Crystal	Space group	System	measured	Theory	Result
monoclinic Cs2InGaTeS3	C2/c	tellurium-site antimony	-	the study of a defect (r2SCAN+rVV10, along one configuration coordinate)	room-temperature linewidth of the acceptor emission band 0.35 eV; Huang-Rhys factor of the defect 15.6
CuReCl4	P63/mmc	-	-	DFT-HSE06	calculated E_g (direct) 1.21 eV; calculated SOC-corrected band gap 1.03 eV
orthorhombic Ca2ScAlO5	Ima2	-	-	DFT-r2SCAN	formation enthalpy -3.41 eV per atom
rhombohedral Ni6Mo2Sb2O17	R32	-	-	r2SCAN+U+rVV10	calculated bandgap 2.98 eV
rhombohedral Mg8Hg7RhSe8S8	R3m	-	-	r2SCAN+rVV10	volume per atom 25.3 Å3/atom
hexagonal Be2Ta3N4	P63/mmc	-	-	DFT-r2SCAN	theoretical density 12.21 g/cm^3; energy above the convex hull of competing phases 237 meV per atom; cohesive energy E_c 6.66 eV per atom; N(E_F) 0.32 per eV per atom
orthorhombic LaIrO3	Pnma	(120) face	-	DFT-r2SCAN	γ_surf 1.40 J/m²
cubic Eu3GaO	Pm-3m	-	-	DFT-r2SCAN	theoretical density 7.43 g/cm^3; energy above the convex hull of competing phases 25 meV per atom; cohesive energy E_c 3.89 eV per atom; N(E_F) 1.71 per eV per atom
Cu2Au5	C2/c	(201) surface	-	DFT-r2SCAN	WF 5.08 eV
triclinic Ca5Lu5Co2Ni14GaSi3	P-1	-	-	DFT-r2SCAN	formation enthalpy -0.39 eV per atom
tetragonal ZrNi4Si2	P42/mnm	(221) face, spin polarization neglected	-	DFT-r2SCAN	γ_surf 2.18 J/m²
tetragonal BP	P42/mnm	-	BP (F-43m): bulk modulus 172 GPa	r2SCAN+rVV10	K_0 157 GPa
orthorhombic SrSc2O4	Pnma	(101) face	-	DFT-r2SCAN	γ_surf 1.48 J/m²
tetragonal Ra2InSb2F	P42/mcm	-	-	r2SCAN+rVV10	net magnetization 0.00 Bohr magnetons per atom
L11 PtCu	R-3m	-	-	DFT-r2SCAN	volume per atom 13.6 Å3/atom
3C-SiC	F-43m	-	-	DFT-HSE06	net magnetization 0.00 Bohr magnetons per atom
tetragonal Lu2Nb3N	P4/nmm	-	-	DFT-r2SCAN	net magnetization 0.00 Bohr magnetons per atom
monoclinic BaBiO3	C2/m	hydrogen at an interstitial site	-	r2SCAN, against HSE06's band edges	formation energy of interstitial H⁺ with the Fermi level at the valence band maximum -0.14 eV
TlTa4Sb11O32	P1	-	-	G0W0 with spin-orbit coupling	calculated bandgap 2.92 eV
tetragonal NaCu2Si2	I4/mmm	-	-	DFT-r2SCAN	theoretical density 4.36 g/cm^3; energy above the convex hull of competing phases 48 meV per atom; cohesive energy E_c 3.68 eV per atom; N(E_F) 0.38 per eV per atom
TaNbC2	P-6m2	-	-	DFT-r2SCAN	net magnetization 0.00 Bohr magnetons per atom
LiIn2AsTeSe	P-4m2	-	-	r2SCAN+rVV10	formation enthalpy -0.70 eV per atom
monoclinic CdZn2Te3	Cc	-	-	G0W0 with spin-orbit coupling	calculated bandgap 1.96 eV
cubic BaB6	Pm-3m	-	-	DFT-HSE06	calculated bandgap 0.36 eV